## SrIrO3(001)/wz-AlN(0001)/SrIrO3(001) heterostructure in short circuit with IrO2 electrode termination at both interfaces, 8 cation planes thick, cubic perovskite SrIrO3 strained to fit the film, single domain
PBEsol on r²SCAN+rVV10 geometries results
remark: the same calculation in r2SCAN+rVV10 missed its lab check; an electrode reconstructed; an interface reacted; includes any change in the interface's bonding
change in the electron barrier on polarization switching (pointing away from the electrode minus toward it): 0.45 eV

## ferroelectric Pca2_1 Hf0.5Zr0.5O2(001) film sandwiched between Re(0001) electrodes under short-circuit conditions, d = 8 cation planes, ordered cation sublattice, hcp Re strained to be commensurate with the film, one domain, abrupt junctions, P referred to the cubic fluorite parent phase
r²SCAN+rVV10 results
remark: this method missed its lab check; the electrode is strained by up to 5.5%; includes any change in the interface's bonding
change in the electron barrier on polarization switching (pointing away from the electrode minus toward it): -0.60 eV
change in the electron barrier on polarization switching (pointing away from the electrode minus toward it, scaled to a thick film): -0.52 eV
effective screening length: -0.042 Å

## ferroelectric orthorhombic (Pca2_1) Hf0.5Zr0.5O2(001) sandwiched between short-circuited Co-terminated CoSi2(001) electrodes, abrupt-interface monodomain model, ordered alloy, film thickness of 8 cation sheets, CoSi2 in the fluorite structure epitaxially strained to the film, P vs. cubic fluorite
PBEsol on r²SCAN+rVV10 geometries results
remark: the same calculation in r2SCAN+rVV10 missed its lab check; the electrode is strained by up to 5.1%; includes any change in the interface's bonding
change in the electron barrier on polarization switching (pointing away from the electrode minus toward it): -1.06 eV

## a shorted capacitor of polar (Pca21) HfO2 (001) between IrAl(110) electrodes, 8 cation planes thick, CsCl-type IrAl strained to fit the film, abrupt single-domain model, polarization counted from cubic fluorite
LDA on r²SCAN+rVV10 geometries results
remark: the same calculation in r2SCAN+rVV10 missed its lab check; sensitive to the k-mesh; includes any change in the interface's bonding
change in the electron barrier on polarization switching (pointing away from the electrode minus toward it): 0.00 eV

## short-circuited ZrB2/wz-Al0.67Sc0.33N/ZrB2 heterostructure (Zr-terminated electrodes, all layers (0001)-oriented), t = 8 cation layers, ordered zigzag chains of minority cations, ZrB2 (AlB2 type) strained to film, monodomain, abrupt interfaces
TASK on r²SCAN+rVV10 geometries results
remark: the same calculation in r2SCAN+rVV10 missed its lab check; carriers spilled into the film in r2SCAN+rVV10, so barriers and fields reflect a pinned band edge, not the interface; includes any change in the interface's bonding
change in the electron barrier on polarization switching (pointing away from the electrode minus toward it): -1.81 eV

## ferroelectric Pca2_1 Hf0.5Zr0.5O2(111) film sandwiched between Ru(0001) electrodes under short-circuit conditions, 6 cation planes thick, ordered alloy, hcp Ru strained to fit the film, abrupt single-domain model, polarization counted from cubic fluorite, with 1/2 O removed for each outermost cation at its top interface, at the bottom electrode
r²SCAN+rVV10 results
remark: this method missed its lab check; includes any change in the interface's bonding
change in the electron barrier on polarization switching (pointing away from the electrode minus toward it): -0.27 eV
change in the electron barrier on polarization switching (pointing away from the electrode minus toward it, scaled to a thick film): -0.26 eV
effective screening length: -0.035 Å

## Hf(0001)/w-Al0.67Sc0.33N(0001)/Hf(0001) junction in short circuit, monodomain film with 8 cation planes, chemically ordered with the minority cation in zigzag chains, lattice mismatch taken up by straining the hcp Hf
PBEsol with a finer k-mesh on r²SCAN+rVV10 geometries results
remark: the same calculation in r2SCAN+rVV10 missed its lab check; an interface reacted; a band edge is near the Fermi level in r2SCAN+rVV10, so carriers may spill into the film; includes any change in the interface's bonding
change in the electron barrier on polarization switching (pointing away from the electrode minus toward it): -0.66 eV

## a shorted capacitor of wurtzite GaN (0001) between WSi2(110) electrodes, 8 cation planes thick, tetragonal WSi2 strained to fit the film, abrupt single-domain model
PBEsol with a finer k-mesh on r²SCAN+rVV10 geometries results
remark: the same calculation in r2SCAN+rVV10 missed its lab check; the electrode is strained by up to 6.1%; an electrode reconstructed; a band edge may be pinned at the Fermi level; includes any change in the interface's bonding
change in the electron barrier on polarization switching (pointing away from the electrode minus toward it): -0.82 eV

## ferroelectric orthorhombic (Pca2_1) ZrO2(111) sandwiched between short-circuited Si-terminated CoSi2(111) electrodes, 6 cation layers thick, fluorite-type CoSi2 strained to match the film, abrupt interfaces, single domain, polarization relative to cubic fluorite
LDA on r²SCAN+rVV10 geometries results
remark: the same calculation in r2SCAN+rVV10 missed its lab check; includes any change in the interface's bonding
change in the electron barrier on polarization switching (pointing away from the electrode minus toward it): -0.11 eV

## zero-bias junction of FE Hf0.5Zr0.5O2(111) (Pca2_1) with N-terminated MoN(0001) on both sides, 6-cation-layer film, cation-ordered, MoN electrodes (NiAs structure) strained to the film's lattice, monodomain, sharp interfaces, polarization referenced to the cubic fluorite phase
TASK on r²SCAN+rVV10 geometries results
remark: the same calculation in r2SCAN+rVV10 missed its lab check; the electrode is strained by up to 5.4%; an electrode reconstructed; includes any change in the interface's bonding
change in the electron barrier on polarization switching (pointing away from the electrode minus toward it): 0.32 eV

## a shorted capacitor of wurtzite Al0.67Sc0.33N (0001) between Pt(111) electrodes, 8 cation planes thick, ordered alloy with zigzag chains of the rarer cation, fcc Pt strained to fit the film, abrupt single-domain model, with 1/3 N removed and 1/3 O added for each outermost cation at its top interface, at the top electrode
PBEsol with a finer k-mesh on r²SCAN+rVV10 geometries results
remark: the same calculation in r2SCAN+rVV10 missed its lab check; includes any change in the interface's bonding
change in the electron barrier on polarization switching (pointing away from the electrode minus toward it): 0.51 eV

## a shorted capacitor of polar (Pca21) Hf0.5Zr0.5O2 (001) between Nb(110) electrodes, 8 cation planes thick, ordered alloy, bcc Nb strained to fit the film, abrupt single-domain model, polarization counted from cubic fluorite
r²SCAN+rVV10 results
remark: this method missed its lab check; includes any change in the interface's bonding
change in the electron barrier on polarization switching (pointing away from the electrode minus toward it): 0.23 eV
change in the electron barrier on polarization switching (pointing away from the electrode minus toward it, scaled to a thick film): 0.24 eV
effective screening length: 0.019 Å

## zero-bias junction of FE ZrO2(001) (Pca2_1) with N-terminated WN(0001) on both sides, monodomain ferroelectric 8 cation layers thick, NiAs-phase WN strained to be commensurate with it, sharp interfaces, zero of polarization at cubic fluorite
PBEsol with a finer k-mesh on r²SCAN+rVV10 geometries results
remark: the same calculation in r2SCAN+rVV10 missed its lab check; the electrode is strained by up to 6.8%; an electrode reconstructed; includes any change in the interface's bonding
change in the electron barrier on polarization switching (pointing away from the electrode minus toward it): -1.52 eV

## a shorted capacitor of wurtzite GaN (0001) between Cr(110) electrodes, 8 cation planes thick, bcc Cr strained to fit the film, single domain
LDA on r²SCAN+rVV10 geometries results
remark: the same calculation in r2SCAN+rVV10 missed its lab check; an interface reacted; sensitive to spin; carriers spilled into the film in r2SCAN+rVV10, so barriers and fields reflect a pinned band edge, not the interface; includes any change in the interface's bonding
change in the electron barrier on polarization switching (pointing away from the electrode minus toward it): -1.40 eV

## P4mm PbZr0.5Ti0.5O3(001) slab between two MoO2-terminated SrMoO3(001) electrodes held at the same potential, 17 cation planes thick, ending in PbO, ordered alloy, cubic perovskite SrMoO3 strained to fit the film, abrupt single-domain model
RPBE on r²SCAN+rVV10 geometries results
remark: the same calculation in r2SCAN+rVV10 missed its lab check; sensitive to spin; carriers spilled into the film in r2SCAN+rVV10, so barriers and fields reflect a pinned band edge, not the interface; includes any change in the interface's bonding
change in the electron barrier on polarization switching (pointing away from the electrode minus toward it): 1.10 eV

## a shorted capacitor of wurtzite AlN (0001) between Mo(110) electrodes, 6 cation planes thick, bcc Mo strained to fit the film, abrupt single-domain model
PBEsol with a finer k-mesh on r²SCAN+rVV10 geometries results
remark: the same calculation in r2SCAN+rVV10 missed its lab check; the film is so thin that its interfaces distort its middle; includes any change in the interface's bonding
change in the electron barrier on polarization switching (pointing away from the electrode minus toward it): -0.57 eV